LAK run on SnSi4C5 (space group Cm), neutral Sn interstitial, 30-atom cell, from the pure elements (remark: doubtful: it includes the strain energy of another functional's geometry) finished: formation energy = 14.4 eV
rev-vdW-DF2 run on Bi4SeS2 (space group R-3m), neutral S-on-Se antisite, 28-atom cell, from the pure elements finished: formation energy = -0.1 eV
PBEsol run on Cu3BaS3 (space group Pm-3n), neutral point defect Cu_{S}, 28-atom supercell, elemental reference states finished: formation energy = 2.9 eV
SCAN run on ZnMg6CaO8 (space group P4/mmm), neutral point defect V_{Mg} (site 1 of 3), 32-atom supercell, elemental reference states (remark: doubtful: it includes the strain energy of another functional's geometry) finished: formation energy = 9.2 eV
HSE06 run on In4ScY3N8 (space group Cm), neutral point defect O_{i}, 32-atom supercell, elemental reference states (remark: doubtful: it includes the strain energy of another functional's geometry) finished: formation energy = 0.0 eV
mBEEF run on Pt2Ca3Ge3 (space group P21/m), neutral point defect V_{Ca} (9-fold site), 32-atom supercell, elemental reference states (remark: doubtful: it includes the strain energy of another functional's geometry) finished: formation energy = 2.6 eV
PET-OMat-S (machine-learned potential) run on Na3Cs3As2 (space group R-3m), neutral point defect V_{Na}, 32-atom supercell, elemental reference states finished: formation energy = 0.9 eV
r2SCAN run on NaBaScSi2O7 (space group P21/m), neutral O vacancy (site 3 of 5), 24-atom cell, from the pure elements finished: formation energy = 6.2 eV
mBEEF run on HfTaFe4 (space group F-43m), neutral Ta-on-Fe antisite, 24-atom cell, from the pure elements (remark: doubtful: it includes the strain energy of another functional's geometry) finished: formation energy = 0.5 eV
HSE06 run on LaCa6Te8 (space group I4/mmm), neutral point defect La_{i}, 30-atom supercell, elemental reference states (remark: doubtful: it includes the strain energy of another functional's geometry) finished: formation energy = -5.5 eV
HSE06 run on Zn2CdS2Se (space group R3m), neutral point defect V_{Zn} (next to 4 S), 24-atom supercell, elemental reference states (remark: doubtful: it includes the strain energy of another functional's geometry) finished: formation energy = 4.8 eV
r2SCAN+SOC run on CuAuY2Si2 (space group P-6m2), neutral point defect V_{Si} (next to 3 Au), 24-atom supercell, elemental reference states finished: formation energy = 2.1 eV
HSE06 run on TiWC2 (space group Pmm2), neutral point defect V_{C} (next to 4 Ti and 2 W), 32-atom supercell, elemental reference states (remark: doubtful: it includes the strain energy of another functional's geometry) finished: formation energy = 0.3 eV
r2SCAN run on Cu3InO2 (space group Ibam), neutral point defect V_{Cu} (site 1 of 2), 36-atom supercell, elemental reference states finished: formation energy = 0.0 eV
r2SCAN+D3(BJ)-ATM run on Nb3Ta5C4 (space group Cm), neutral point defect V_{Ta} (site 2 of 5), 36-atom supercell, elemental reference states finished: formation energy = 5.4 eV
r2SCAN+SOC run on Ba4Pd3 (space group I-43d), neutral Ba interstitial, 28-atom cell, Ba-rich (remark: doubtful: it includes the strain energy of another functional's geometry) finished: formation energy = 1.9 eV
GAM run on GaInAsSb (space group P1), neutral point defect V_{As} (next to 3 Ga and 1 In), 32-atom supercell, elemental reference states (remark: doubtful: it includes the strain energy of another functional's geometry) finished: formation energy = 1.9 eV
r2SCAN run on MnTi4Se8 (space group I-4m2), neutral point defect Mn_{Ti}, 26-atom supercell, elemental reference states (remark: doubtful) finished: formation energy = 1.4 eV
HSE06 run on RhIr (space group Pmmn), neutral point defect V_{Rh}, 32-site supercell, μ_Ir at the Ir-rich limit (remark: doubtful: it includes the strain energy of another functional's geometry) finished: formation energy = 2.0 eV
LDA run on MgCo (space group Fd-3m), neutral Co vacancy (site 1 of 2), 24-atom cell, Co-rich (remark: doubtful: it includes the strain energy of another functional's geometry) finished: formation energy = 2.3 eV
r2SCAN run on Al3GaMg2O8 (space group R3m), neutral point defect V_{Mg} (6-fold site), 56-atom supercell, elemental reference states finished: formation energy = 9.4 eV
HSE06 run on Ag2AuCa4 (space group R-3m), neutral point defect C_{i}, 28-atom supercell, elemental reference states (remark: doubtful: it includes the strain energy of another functional's geometry) finished: formation energy = 2.2 eV
N12 run on Sc2MoGa5 (space group I4mm), neutral Mo vacancy, 32-atom cell, from the pure elements (remark: doubtful: it includes the strain energy of another functional's geometry) finished: formation energy = 1.5 eV
r2SCAN+SOC run on GaZn3Pd4Ba2 (space group P-4m2), neutral point defect Ga_{Zn} (4-fold site), 30-atom supercell, elemental reference states (remark: doubtful: it includes the strain energy of another functional's geometry) finished: formation energy = -0.3 eV